Computed values

compound	system	theory	remark	result
regular Ge-Si bond near the interface of SiO₂ on Ge(001)	distance to interface 2 = 0.2 Å, in a-SiO₂, nearest neighbors 2 × Ge, 1 × O, 1 × Si	TASK	one site in one model; one charge is only metastable; a lower state of another sort isn't counted; includes a wider rearrangement of the stack; the defect moves or rebonds away from this site; the same calculation in HSE06 missed its lab check	ε(+1/0) − E_VBM, Ge -0.98 eV
regular Ge-Ge bond with added NH near the interface of nitrided GeO2 on Ge(001)	1.1 Å from interface 2 on the Ge side	TASK	one site in one model; a metastable level in HSE06; a lower structure may be missing; a nearby site is lower; a lower state of another sort isn't counted; its rebonding leaves an atom further out short of a bond; the same calculation in HSE06 missed its lab check	ε(+2/+1) − E_VBM, Ge 0.01 eV
Ge vacancy defect near the (001) Ge/HfO₂ interface	on the Ge side, 1.8 Å from interface 1 (HfO₂ on the top (001) face of Ge), site with 4 Ge nearest neighbors	HISS	one site in one model; one charge is only metastable; the defect moves or rebonds away from this site; includes a wider rearrangement of the stack; not converged with the cell's size; the same calculation in HSE06 missed its lab check	ε(+2/+1) − E_VBM, Ge 1.41 eV; ε(+2/-2) − E_VBM, Ge 1.17 eV
interstitial H near the interface of pseudomorphic Ge on Si(001)	7.3 Å into the Ge from interface 1, bonded to 2 Ge at charge +1, bonded to 1 Ge at charge -1	TASK	one site in one model; one charge is only metastable; a charge may be bound only by the small cell; the same calculation in HSE06 missed its lab check	ε(0/-1) − E_VBM, Ge -0.25 eV
interstitial H near the interface of Al2O3 on Ge(001)	7.0 Å into the Ge from interface 2, the lower (001) face of Ge against Al2O3, bonded to 2 Ge at charge +1, bonded to 1 Ge at charge -1	TASK	one site in one model; the same calculation in HSE06 missed its lab check	ε(+1/-1) − E_VBM, Ge 0.31 eV